{"formula": "rhombohedral HfZrCN", "sg": "R3m, no. 160", "case": "(11-20) facet, 4.9-Å-thick slab", "xc": "r2SCAN", "remark": "doubtful: it includes the strain energy of another functional's geometry", "surface energy σ [J m-2]": 3.46}
{"formula": "orthorhombic Ti2N2O", "sg": "Cmc21, no. 36", "case": "(010) facet, 12.0-Å-thick slab", "xc": "LDA", "remark": "doubtful: it includes the strain energy of another functional's geometry", "surface energy σ [J m-2]": 1.55}
{"formula": "alpha-Ti", "sg": "P63/mmc", "case": "(0001) surface, 9.3 Å film", "xc": "SCAN", "remark": "doubtful: it includes the strain energy of another functional's geometry", "surface energy σ [J m-2]": 2.18, "measured": "Ti (P63/mmc): mean surface energy = 1.7 J/m²"}
{"formula": "Ni2Si", "sg": "Pnma", "case": "(100) surface, 4.9 Å film", "xc": "PET-OMAD-S (machine-learned potential)", "surface energy σ [J m-2]": 2.06}
{"formula": "MnP-type PdGe", "sg": "Pnma", "case": "(001) surface, 9.5 Å film", "xc": "PET-MAD-S 1.6 (machine-learned potential)", "surface energy σ [J m-2]": 1.20}
{"formula": "Sr3CrN3", "sg": "P63/m", "case": "(0001) surface, 7.9 Å film", "xc": "PBE", "remark": "doubtful", "surface energy σ [J m-2]": 0.65}
{"formula": "orthorhombic IrNiSi2", "sg": "Pmc21, no. 26", "case": "(010) facet, 12.0-Å-thick slab", "xc": "MACE-MPA-0 (machine-learned potential)", "surface energy σ [J m-2]": 2.41}
{"formula": "trigonal AgInS2", "sg": "P3m1, no. 156", "case": "(11-20) facet, 6.1-Å-thick slab", "xc": "LDA", "remark": "doubtful: it includes the strain energy of another functional's geometry", "surface energy σ [J m-2]": 0.40}